First-principles data

compound	system	method	remark	result
a-SiO₂ slab with 4.1 surface OH per nm²	tricarbonyl(1,3-cyclohexadiene)ruthenium adsorbed on a full inhibitor layer of bis(dimethylamino)dimethylsilane (bound by SiMe2(NMe2)2 + H* → SiC4H12N* + C2H7N; 2.1 per nm²), simulation cell cross-section 1.45 nm²	transition-state theory on HSE06-D3(BJ)//r²SCAN+rVV10	not checked against measurements; one patch of a glass that a learned potential made; the slab has a lower form; with estimated vibrations	kB T² d ln k_des/dT for molecular desorption at 250 °C 0.67 eV; log10(k_des/s⁻¹) for molecular desorption at 150 °C 10.0; log10(k_des/s⁻¹) for molecular desorption at 250 °C 11.6; log10(k_des/s⁻¹) for molecular desorption at 350 °C 12.6
a-HfO₂ slab with 6.7 surface OH per nm²	(1,3-cyclohexadiene)(p-cymene)ruthenium adsorbed, simulation cell cross-section 1.19 nm²	transition-state theory on rev-vdW-DF2//r²SCAN+rVV10	not checked against measurements; one patch of a glass that a learned potential made	kB T² d ln k_des/dT for molecular desorption at 250 °C 1.06 eV; log10(k_des/s⁻¹) for molecular desorption at 150 °C 6.0; log10(k_des/s⁻¹) for molecular desorption at 250 °C 8.4; log10(k_des/s⁻¹) for molecular desorption at 350 °C 10.0; log10(k_des/s⁻¹) for molecular desorption at 450 °C 11.2